Calculated properties

clean InP(110) surface, reaction Zn (adatom) + In (top layer) → Zn (top layer) + In (adatom) (incorporation of an adatom), surface cell area 1.47 nm² | r²SCAN+rVV10 | q$_{Bader}$(Zn adatom) 0.25 e | Bader charge of Zn in the topmost layer 0.63 e
bixbyite In2O3 (space group Ia-3), Al on In's site next to Zn on In's site, charge -1, on the In site with 6 O at 2.18 Å and the In site with 6 O at 2.13 to 2.23 Å, atom: Al with 6 O at 1.92 to 2.03 Å, part of the defect | PBEsol ΔSCF on r²SCAN geometries (remark: such values missed their lab check, which had only other elements) | Al 2p core-level binding energy shift relative to substitutional Al on the In site in charge state 0 -0.48 eV
gaseous RuBr(CO)3, name: bromotricarbonylruthenium | binary-encounter-Bethe (BEB) theory on G0W0 levels//ωB97X-D3(BJ) (remark: not checked against measurements) | σ$_{ion}$ (total, electron impact, 10 eV) 0.312 Å² | σ$_{ion}$ (total, electron impact, 12 eV) 1.60 Å² | σ$_{ion}$ (total, electron impact, 15 eV) 3.73 Å² | σ$_{ion}$ (total, electron impact, 20 eV) 7.30 Å² | σ$_{ion}$ (total, electron impact, 30 eV) 13.0 Å² | σ$_{ion}$ (total, electron impact, 50 eV) 17.7 Å²
a-TiO$_2$, reaction Ti-O + CH3OH → Ti-OCH3 + H-O of one molecule with one Ti-O bond, one bond chosen for product stability, 1.93 Å long, coordination 5 O at the attacked Ti and 2 Ti at the leaving O, angle at that O 155° | transition-state theory on r²SCAN+rVV10 (remark: not checked against measurements; a learned potential made the glass; other bonds change too; the search is unsure in glasses with a metal; the attacked bond doesn't fully break; no tunnelling or back reaction) | base-10 logarithm of the unimolecular rate constant in s⁻¹ for reaction of the pre-reactive complex at 400 °C 3.6 | base-10 logarithm of the unimolecular rate constant in s⁻¹ for reaction of the pre-reactive complex at 900 °C 7.6
amorphous Ga-Zn-O with Ga:Zn = 1:1, Zn atom (bonded to 4 O; 2.36 Å from the defect) at interstitial H (charge -1; as a hydroxyl; nearest metals Zn at 2.2 Å, Zn at 2.4 Å, Ga at 2.5 Å, Ga at 3.0 Å and Ga at 3.0 Å) | r²SCAN (remark: such values missed their lab check; a learned potential made the glass; metals trap two of the electrons; includes a lasting rearrangement of the glass) | zinc-67 quadrupolar coupling C_Q 13.7 MHz | electric field gradient asymmetry parameter 0.46
gaseous CuCl(C2Me2), name: (2-butyne)chlorocopper | binary-encounter-Bethe (BEB) theory on G0W0 levels//ωB97X-D3(BJ) (remark: not checked against measurements) | k$_{iz}$ (Maxwellian, T$_e$ = 2 eV) 4.2e-16 m³/s | k$_{iz}$ (Maxwellian, T$_e$ = 3 eV) 3.1e-15 m³/s | k$_{iz}$ (Maxwellian, T$_e$ = 5 eV) 1.9e-14 m³/s | k$_{iz}$ (Maxwellian, T$_e$ = 10 eV) 1e-13 m³/s
gaseous ZnMeI, name: iodo(methyl)zinc | binary-encounter-Bethe (BEB) theory on G0W0 levels//ωB97X-D3(BJ) (remark: not checked against measurements) | σ$_{ion}$ (total, electron impact, 70 eV) 11.7 Å² | σ$_{ion}$ (total, electron impact, 100 eV) 11.1 Å² | σ$_{ion}$ (total, electron impact, 200 eV) 8.78 Å² | σ$_{ion}$ (total, electron impact, 500 eV) 5.34 Å² | σ$_{ion}$ (total, electron impact, 1000 eV) 3.34 Å²
monoclinic ZrO2 (space group P21/c), W on Zr's site, charge -1, spin 3/2, about C1 symmetry, nucleus: Zr with 7 O at 2.05 to 2.27 Å, 3.18 Å from the atom with the most spin | PBEsol on HSE06 geometries (remark: not checked against measurements) | quadrupolar coupling constant of ⁹¹Zr -19.6 MHz
zinc-blende BN, sulfur–silicon complex (SN–SiB), lowest-energy configuration for each charge state | HSE (remark: the pair may not be bound; not checked against measurements) | defect level E(+2/+1) − E$_v$, hydrostatic strain with ΔV/V₀ = -1.5% 4.279 eV | defect level E(+2/+1) − E$_v$, hydrostatic strain with ΔV/V₀ = +1.5% 4.263 eV | (+2/+1) transition level above the valence band maximum under -2% biaxial (001) in-plane strain, for the lowest-energy orientation 4.177 eV | (+2/+1) transition level above the valence band maximum under +2% biaxial (001) in-plane strain, for the lowest-energy orientation 4.069 eV | CTL (+2/+1) from the valence band edge at -1% strain, [110] uniaxial loading, most favourable orientation 4.206 eV | CTL (+2/+1) from the valence band edge at +1% strain, [110] uniaxial loading, most favourable orientation 4.205 eV
clean Si(100)-p(2×2) with buckled dimers, C atom (bonded to 2 H, N and C; one of 6 alike) of intact adsorbed Ta(NtBu)(NEt2)3, 0.42 nm⁻² coverage | r²SCAN ΔSCF on r²SCAN+rVV10 geometries (remark: not checked against measurements; at best metastable, as a reacted form is lower) | core-level C 1s binding-energy shift (relative to C bonded to 2 H, N and C in gaseous Ta(NtBu)(NEt2)3, a mean over 6 such atoms) -0.27 eV | initial-state part of the C 1s shift (relative to C bonded to 2 H, N and C in gaseous Ta(NtBu)(NEt2)3, a mean over 6 such atoms) 1.38 eV | final-state (screening) part of the C 1s shift (relative to C bonded to 2 H, N and C in gaseous Ta(NtBu)(NEt2)3, a mean over 6 such atoms) -1.65 eV
OH-terminated α-cristobalite SiO$_2$(101) with 4.9 OH nm⁻² as single silanols, reaction O-B(OEt)2* + H2O → O-B(OH)(OEt)* + EtOH (co-reactant's ligand exchange; following O-H* + B(OEt)3 → O-B(OEt)2* + EtOH; the grafted B is bonded to one O of the surface), 1.63 nm² surface cell | HSE06-D3(BJ)//r²SCAN+rVV10 (remark: not checked against measurements) | adsorption energy E$_{ads}$ of the reactant (negative = exothermic) -0.73 eV | reaction energy from separated reactants to separated products 0.26 eV | overall reaction energy at the most favourable site found (isolated reactants → isolated products) 0.10 eV | energy of reaction with all products still adsorbed, relative to the isolated reactants -0.59 eV | energy of desorption of the volatile reaction product 0.85 eV
thermal ALD of MoSi$_2$ on Si-terminated hexagonal MoSi$_2$(10$\bar{1}$1) from MoOCl$_4$, then Si$_2$Cl$_6$, then H$_2$, doses: 10 Pa for 2 s then 100 Pa for 10 s then 100 Pa for 10 s, with 5 s purges | a mean-field microkinetic model on r²SCAN+rVV10//rev-vdW-DF2 (worse than guessing on published processes) (remark: this model missed its lab check; some by-products' volatility is assumed; saturation is unsure, as dense layers rebuild the surface; no growth of MoSi2, with solid MoCl2 favoured; that may be false, as this functional puts deposition too far uphill) | net GPC (Mo, 100 °C) 0.00 atoms/nm² | net GPC (Si, 100 °C) -0.036 atoms/nm² | net GPC (Mo, 200 °C) 0.00 atoms/nm² | net GPC (Si, 200 °C) 0.00 atoms/nm²
H$_3$O⁺-assisted hydrolysis of SiF$_3$–OSiH$_3$ (a cluster mimicking SiO$_2$) at the Si–O bond in water, no additional explicit H2O molecules, 1 mol/L etchant, associative route | B3LYP-D4/C-PCM (remark: this method missed its lab check; with so few waters the barrier may be far off) | Gibbs free energy rise ΔG (25 °C, between the two barrier-defining points of ωB97M-V) 113.1 kJ/mol
m-HfO$_2$, magnesium interstitial defect (Mg$_\text{i}$), defect charge +2, concentration 1e20 cm⁻³, carrier-phonon scattering not included | PBEsol (partly with r²SCAN force constants) + T-matrix and Boltzmann transport (remark: the same calculation in r2SCAN missed its lab check on dopants that give free carriers; the defect's scattering is probably a little low; the host's anharmonic force constants fit less well than usual) | mean defect-induced phonon scattering rate at 1.5 THz 3.7 ns⁻¹ | mean defect-induced phonon scattering rate at 2 THz 14 ns⁻¹ | mean defect-induced phonon scattering rate at 3 THz 68 ns⁻¹ | mean defect-induced phonon scattering rate at 4 THz 82 ns⁻¹ | mean defect-induced phonon scattering rate at 6 THz 110 ns⁻¹ | mean defect-induced phonon scattering rate at 8 THz 110 ns⁻¹
wet-etch step in which HF in water breaks the Ge-O bond of the GeO$_2$ cluster model Ge(OH)$_3$-OGe(OH)$_3$, associative attack at 1 molar etchant, with 2 more water molecules included explicitly | LC-ωPBE-D3(BJ)/SMD//B3LYP-D4 (remark: this method missed its lab check; the vibrations don't confirm a saddle) | Gibbs free energy of TS3 (Ge-O bond cleavage) relative to the separated reactants at 25 °C 29.1 kJ/mol
chd* → cyclo[CH$_2$CHCHCHCHCH]* + H* on Ru(0001) at a C$_2$H$_5$ precoverage of 4.9 nm⁻², 1.02 nm² cell, chd: 1,3-cyclohexadiene | harmonic transition-state theory on r²SCAN+rVV10//rev-vdW-DF2 (remark: the same calculation in rev-vdW-DF2 missed its lab check on clean surfaces' barriers; the layer has a lower arrangement that the search missed; the layer rearranges into a higher form than its reference, and a lower one may exist; the search may have missed a lower arrangement of the layer; may be too fast, as any rise to the separated fragments isn't counted) | log10 k$_{fwd}$ (s⁻¹) at 200 °C 12.0 | log10 k$_{fwd}$ (s⁻¹) at 300 °C 12.3 | log10 k$_{fwd}$ (s⁻¹) at 400 °C 12.4
clean Mo(110) surface, band of the up-and-down vibration of H bonded to three Mo (mixed with the in-plane vibration of H bonded to three Mo; one mode per cell) at the reacting site after the step NMe2* → MeN=CH2* + H* (earlier: NMe2 is adsorbed alone), 1.1 nm² supercell | GGA-PBEsol (remark: such values missed their lab check in r2SCAN+rVV10; the product may have lower forms) | harmonic vibrational wavenumber ν̃ 1235 1/cm
reaction Rh(CH2CHCHCH2)(Cp)* + O* → Rh(CH2CHCHCH)(Cp)* + OH* on Rh(111) precovered with 10.2 O per nm², 1.57 nm² surface supercell | harmonic transition-state theory on r²SCAN+rVV10//rev-vdW-DF2 (remark: the same calculation in rev-vdW-DF2 missed its lab check on clean surfaces' barriers; an adsorbate's ring lies on the surface, and has nearly left its metal; only an estimate, as no saddle converged; the slab's lower magnetic state isn't used; may be too fast, as any rise to the separated fragments isn't counted) | common logarithm of the rate constant of the forward reaction in s⁻¹ per site, at 200 °C and unit coverages -8.7 | common logarithm of the rate constant of the forward reaction in s⁻¹ per site, at 300 °C and unit coverages -4.5 | common logarithm of the rate constant of the forward reaction in s⁻¹ per site, at 400 °C and unit coverages -1.5
clean GaN(10$\bar{1}$0) slab, C atom (bonded to H and 2 O, and to N of the surface) of intact adsorbed HCOOH, 1.01 nm⁻² coverage | HSE06 ΔSCF on r²SCAN+rVV10 geometries (remark: not checked against measurements; at best metastable, as a reacted form is lower) | ΔE$_b$(C 1s) relative to the C site with bonds to H and 2 O in an isolated HCOOH molecule -3.28 eV
gas-phase protolysis MnCp2 + CH3OH → Mn(CH3O)Cp + CpH | ωB97X-D3(BJ) (remark: a ground state's spin is unsure) | bond length r(Mn–C) (reactant 1, reacting bond) 2.39 Å | Mn-C Mayer BO (reacting bond, reactant 1) 1.41 | Hirshfeld charge q_Mn in reactant 1 0.37 e
ordered Hf$_{0.5}$Zr$_{0.5}$O$_2$ (space group Pc), lanthanum–vacancy complex (LaZr–VO), ordered alloy, ground-state structure in each charge state | r²SCAN (remark: not checked against measurements) | minimum principal component of the elastic dipole tensor, charge state +1, Fermi level at the valence band maximum (positive for expansion) 6.9 eV | elastic dipole P$_{mid}$ (intermediate eigenvalue, positive for outward expansion of the crystal), charge +1, E$_F$ = VBM 11.3 eV | largest principal elastic dipole component, q = +1, Fermi level referenced to and set at the VBM (positive sign for lattice dilation) 12.4 eV
gaseous Bi(C9H18NSe2)3 (C9H18NSe2 has SMILES CCCCN(CCCC)C(=[Se])[Se-]), from the crystal with space group P$\bar{1}$, 4 formula units per primitive cell, an ordered model of a disordered crystal | rev-vdW-DF2 | dipole moment μ 3.13 D | mean Bi–Se bond distance 2.940 Å
borophosphosilicate glass with three B and two P to 14 Si (modelled as Si28B6P4O75), reaction Si-O + HCl → Si-Cl + H-O of one molecule with one Si-O bond, at one 1.62 Å bond picked for a low transition state, with the attacked Si bonded to 4 O, and the leaving O to 2 Si at an angle of 137° to the bond | transition-state theory on r²SCAN+rVV10 (remark: not checked against measurements; the glass is a bond-switching model; rough, as the saddle's unstable mode wasn't resolved; a higher saddle may lie on the way; no tunnelling or back reaction) | lg A at 25 °C (prefactor A in s⁻¹, incl. ZPVE contribution) 11.3 | base-10 logarithm of the unimolecular rate constant in s⁻¹ for reaction of the pre-reactive complex at 400 °C 1.8 | log10 of the reaction rate per bond in s⁻¹ at 400 °C, in equilibrium with the gas at 1 bar -1.3 | lg A at 400 °C (prefactor A in s⁻¹, incl. ZPVE contribution) 11.7 | base-10 logarithm of the unimolecular rate constant in s⁻¹ for reaction of the pre-reactive complex at 900 °C 6.1 | log10 of the reaction rate per bond in s⁻¹ at 900 °C, in equilibrium with the gas at 1 bar 1.5
hydroxylated α-Al2O3(0001), with 15.3 bridging OH per nm², band of the bend of OH bonded to two Al (mixed with the bend of OH bonded to two Al and Mo; the highest in wavenumber of 7 such; one mode per cell) at the reacting site before the step O-H* + (O)2MoF4* → (O)3MoF3* + HF (earlier: MoF6 binds at O-H and loses F as HF, then the grafted group loses F as HF to another O-H), 1.4 nm² cell | GGA-PBEsol (remark: not checked against measurements; rough, from few k-points) | infrared band strength per cell, summed over the two in-plane axes 250 km/mol